- VSi2 in P6222, no. 180, Pt atom occupying a Si lattice site (Pt_Si): PBEsol (remark: not checked against measurements) E_f − E_f,min for Pt sites, V-rich limit bounded by zero native defect formation energy 0.00 eV, E_f − E_f,min for Pt sites, Si-rich limit bounded by zero native defect formation energy 3.99 eV, formation energy relative to the most stable Pt site, at the midpoint of the chemical potential range 1.34 eV